Calculations on an O atom (bonded to 1 In, 1 Ga and 1 Zn; 3.42 Å from the defect) at an O vacancy (charge +2; the missing O was bonded to 2 In and 1 Ga; nearest metals In at 2.2 Å, Ga at 2.3 Å, In at 2.4 Å, In at 3.3 Å and Ga at 3.6 Å) in amorphous InGaZnO4 of low density (5.53 g/cm³) with HSE06 on r2SCAN geometries (remark: such values missed their lab check; a learned potential made the glass) yield a ¹⁷O quadrupole coupling constant (C_Q) of 5.76 MHz. Calculations on wurtzite AlN with Sc on 33.3% of the cation sites ((0001) film at -3% biaxial strain, one quasi-random Al32Sc16N48 cell, uniform polarization reversal through the layered hexagonal structure) with DFT-PBEsol (remark: not checked against measurements) yield a transition-state energy for polarization switching, relative to the initial polar state of 417.3 meV per formula unit and an energy offset of the reversed-polarization state from the starting state, without dopant migration of 1.2 meV per formula unit. Calculations on the gas-phase dissociative electron attachment e⁻ + Cu(acac)2 → Cu(acac)⁻ + acac (acac: acetylacetonato) with r2SCAN-D4//ωB97X-D3(BJ) (remark: not checked against measurements) yield a thermochemical threshold at 0 K of 2.95 eV. With optB88-vdW//rev-vdW-DF2, we obtain for Cl adatom on Ir(111) precovered with 16.5 Si atoms per nm² (supercell area of 1.03 nm²) (remark: the same calculation in rev-vdW-DF2 missed its lab check on clean surfaces; the layer has a lower arrangement that the search missed; the layer is metastable) an E_ads (negative if bound) of -3.80 eV and an adsorption energy difference from the bare surface (positive if weaker) of -0.68 eV. Calculations on the reaction [C4H10O3P]H* + HfCl4 → [C4H10O3P]HfCl3* + HCl at a full inhibitor layer of butylphosphonic acid (bound by BuPO3H2 + OH* → PC4H10O3* + H2O; 3.4 per nm²) on amorphous TiO2 with 4.1 OH per nm² (1.46 nm² cell, gas at 10 Pa) with transition-state theory on HSE06-D3(BJ)//r2SCAN+rVV10 (remark: not checked against measurements; an unconfirmed saddle; one patch of a glass that a learned potential made; with estimated vibrations) yield an activation energy of the reaction from the adsorbed state, from the local Arrhenius slope at 250 °C of 0.94 eV, a log10 of the rate constant from the adsorbed state in s⁻¹ at 250 °C of 4.0 and a lg of the reactive collision probability at the surface at 250 °C of 0.0. With PBE0-D3(BJ)//ωB97X-D3(BJ), we obtain for the gas-phase dissociative electron attachment e⁻ + SnCl2(NCMe) → SnCl(NCMe)⁻ (as loosely held pieces) + Cl (NCMe: acetonitrile) (remark: not checked against measurements) a thermochemical threshold at 0 K of 2.65 eV. Calculations on ZrHg3 (space group Pm-3m) (r2SCAN structure) with HSE06 + Boltzmann transport with a constant mean free path (remark: not checked against measurements; the lattice has imaginary phonons at 295 K in one or more functionals) yield a three-axis average of the transverse orbital MR at a field-mean free path product of 100 T nm of 2.2 %, a three-axis average of the transverse orbital MR at a field-mean free path product of 1000 T nm of 39 %, an orbital Δρ/ρ (B ∥ I, three-axis average, Bℓ = 100 T nm) of 0.39 % and an orbital Δρ/ρ (B ∥ I, three-axis average, Bℓ = 1000 T nm) of 6.9 %. With HSE06 on r2SCAN geometries, we obtain for rhombohedral lithium metatantalate (space group R3c, rhombohedral) (LiNbO3 structure, under uniaxial compressive stress along [2-1-10]) (remark: not checked against measurements) a compressive strength of the perfect crystal (estimated at the strain of the r²SCAN stress peak) of 26.5 GPa. With LC-ωPBE-D3(BJ)/SMD//B3LYP-D4 with no outer waters, we obtain for the aqueous equilibrium [Ru(NH2OH)2(H2O)4]³⁺ + NH2OH ⇌ [Ru(NH2OH)3(H2O)3]³⁺ + H2O (ligand, in any protonation state: hydroxylamine) (remark: the same calculation in ωB97M-V/SMD missed its lab check; the method's mean absolute error on like measurements is 8.8 log units) a log10 of the complex formation constant at 25 °C of 8.5. Calculations on the polar Pca2₁ phase of ZrO2 with 9.38 cat.% Y and 9.38 cat.% V (relaxed lattice parameters and positions (zero stress), one Zr26Y3V3O64 SQS, no configurational averaging) with DFT-PBEsol (remark: not checked against measurements; the polar phase is strongly distorted; the cell is held, and may deform if free) yield an average ion-clamped dielectric constant ε∞ of 5.67. Calculations on SiH2Br2(ads) → SiHBr2(ads) + H(ads) on the Mo(111) surface with harmonic transition-state theory on optB88-vdW//rev-vdW-DF2 (remark: the same calculation in rev-vdW-DF2 missed its lab check on barriers; it probably has a faster way to split; the saddle is mainly another motion than the bond's breaking; further bonds break past the saddle) yield a log10 kf(200 °C) in s⁻¹ of 12.5, a log10 kf(300 °C) in s⁻¹ of 12.6, a log10 kf(400 °C) in s⁻¹ of 12.6, a log10 of the reverse rate coefficient in s⁻¹ per surface site at 300 °C, for unit coverages of the reacting species of -6.5 and a log10 of the reactive sticking coefficient at 300 °C of 0.0. With PBE0-D3(BJ), we obtain for the gas-phase reaction WO2(NEt2)2 → WO2(NEt2) + NEt2 (remark: not checked against measurements) a bond-breaking enthalpy at 298 K of 358.8 kJ/mol and a reaction entropy ΔSr (298 K, 1 bar) of 211 J/(mol K). Calculations on an In atom (neighbours O at 2.06, 2.15, 2.19, 2.19, 2.33 and 2.60 Å; nearest metal Ga at 3.02 Å; 4.52 Å from the defect) at an O vacancy (charge +1; the missing O was bonded to 3 In and 1 Ga; nearest metals Ga at 1.8 Å, In at 2.4 Å, In at 2.4 Å, In at 2.5 Å and Ga at 3.6 Å) in In-Ga-Zn oxide (amorphous, 2:1:2 metal atomic ratio) with DFT-r2SCAN (remark: not checked against measurements; a learned potential made the glass; this method's Ga and In couplings were 30 to 70% too small in two measured radicals; the isotropic part lacks core polarization; this form is never the stable one in HSE06) yield a Fermi contact term for ¹¹⁵In of 103 MHz, a smallest-magnitude principal value of the ¹¹⁵In hyperfine tensor of 102 MHz, a principal value of A(¹¹⁵In) with the second-largest magnitude of 103 MHz and a principal value of A(¹¹⁵In) with the largest magnitude of 105 MHz. Calculations on the gas-phase reaction HN(CH3)2 + Si(OCH3)(OSiH3)3 → CH3OH + Si(OSiH3)3(N(CH3)2) (second reactant: a molecular model of a methoxy group; surface modeled: silica) with PBE0-D3(BJ)//ωB97X-D3(BJ) (remark: not checked against measurements) yield a H(TS) − ΣH(isolated starting reactants) at 298 K for step 2 of 2 on the singlet path of 56.4 kJ/mol. Calculations on the reaction N-H* + Hf(MeCp)2Me2 → N-Hf(MeCp)2Me* + CH4 (Hf(MeCp)2Me2 = dimethylbis(methylcyclopentadienyl)hafnium) at a full inhibitor layer of acetic acid (bound by AcOH + NH2* → C2H3O2* + NH3; 4.3 per nm²) on a-Si3N4 slab terminated by NH2 (4.3 nm⁻²) and NH (4.3 nm⁻²) (surface cell area 1.16 nm²) with optB88-vdW//r2SCAN+rVV10 (remark: not checked against measurements; its edge-sharing tetrahedra may be unusually reactive; one patch of a glass that a learned potential made; the slab has a lower form) yield a transition-state energy relative to the separated reactants of 1.52 eV, a reaction barrier from the adsorbed state of 2.73 eV and a shift of the transition-state energy by the inhibitor, inhibited less uninhibited surface, each at its best site of 1.51 eV. Calculations on the gas-phase reaction cyclo[CH(CH3)CH2CH2CH2CH2CH2] → cyclo[C(CH3)CH2CH2CH2CH2CH2] + H with a collision-limit estimate on ωB97M(2)//PBE0-D3(BJ) with Lindemann falloff (remark: not checked against measurements) yield a log10 of the upper limit to the rate constant in s⁻¹ at 300 °C in 100 Pa of N2 of -19.8. With r2SCAN+rVV10, we obtain for homoepitaxial Ru cluster of 5 atoms on Ru(0001) (prior to any reaction with the substrate) (remark: this method missed its lab check) an energy of the heaped or upright form less the flat-lying form of 1.53 eV. With PW6B95-D3(BJ)//ωB97X-D3(BJ), we obtain for the gas-phase reaction Ru(C2H5)Cp(CO)2 + cyclo[OSiH2OSiH2] → Ru(OSiH2OSiH2CH2CH3)Cp(CO)2 (second reactant: a molecular model of a siloxane ring of two Si; surface modeled: silica) (remark: not checked against measurements) a ΔH_rxn at 298 K of -32.8 kJ/mol. Calculations on wurtzite Al0.67Sc0.33N alloyed with Lu at 4.17% of the cation sites (relaxed lattice parameters and positions (zero stress), one Al30Sc16Lu2N48 SQS, no configurational averaging) with r2SCAN+rVV10 yield an effective CN of Al of 4.0, an average first-shell bond length of Al of 1.910 Å, an effective CN of Sc of 4.0, an average first-shell bond length of Sc of 2.079 Å, an effective CN of Lu of 4.1 and an average first-shell bond length of Lu of 2.163 Å. Calculations on C trapped at a vacancy of Al in OsAl (space group Pm-3m) with r2SCAN+rVV10 on rescaled r2SCAN geometries (remark: not checked against measurements; the lone vacancy reconstructs, with one Os atom moved from its own site to a site of Al) yield a log₁₀ cv for 50% C trapping at 100 °C (cv in vacancies per host atom) of -10.5, a log₁₀ cv for 50% C trapping at 400 °C (cv in vacancies per host atom) of -5.8 and a log₁₀ cv for 50% C trapping at 800 °C (cv in vacancies per host atom) of -3.6. With HSE06 on r2SCAN+rVV10 geometries, we obtain for polar orthorhombic HfO2 (space group Pca2₁) (film orientation (011), biaxial strain +3%, switching mode uniform, path with polar and spacer layers exchanged) (remark: not checked against measurements; may be too low, as this method's own top may lie elsewhere) a transition-state energy for polarization switching, relative to the initial polar state of 24.2 meV per formula unit. With transition-state theory on rev-vdW-DF2//r2SCAN+rVV10, we obtain for the reaction O-H* + Hf(NMe2)4 → O-Hf(NMe2)3* + HNMe2 (Hf(NMe2)4 = tetrakis(dimethylamido)hafnium) at a full inhibitor layer of bis(dimethylamino)dimethylsilane (bound by SiMe2(NMe2)2 + H* → SiC4H12N* + C2H7N; 1.8 per nm²), less one molecule per cell, on amorphous Al2O3 with 7.2 OH/nm² (1.11 nm² periodic slab, gas held at 10 Pa) (remark: not checked against measurements; one patch of a glass that a learned potential made; other bonds change too; the slab has a lower form; with estimated vibrations) a log10 of the backward rate constant (s⁻¹) at 250 °C of -2.9, an Arrhenius activation energy for desorption of the gaseous product at 250 °C of 1.40 eV and a log10[k_des(product) (s⁻¹)] at 250 °C of 3.3. With transition-state theory on optB88-vdW//r2SCAN+rVV10, we obtain for (2,4-dimethylpentadienyl)(ethylcyclopentadienyl)ruthenium adsorbed on a full inhibitor layer of (dimethylamino)trimethylsilane (bound by SiMe3(NMe2) + H* → SiC3H9* + C2H7N; 2.8 per nm²), less one molecule per cell, on amorphous SiO2 with 4.1 OH/nm² (1.45 nm² periodic slab, gas held at 10 Pa) (remark: not checked against measurements; one patch of a glass that a learned potential made; the slab has a lower form; with estimated vibrations) a lg θeq for molecular adsorption at 250 °C, with no reactions considered of -5.8. With PBE0-D3(BJ), we obtain for the gas-phase reaction TaMe5 + H2O → TaMe4(OH) + CH4 (remark: not checked against measurements) an enthalpy of reaction at 298 K of -165.1 kJ/mol and a reaction entropy ΔSr (298 K, 1 bar) of 6 J/(mol K).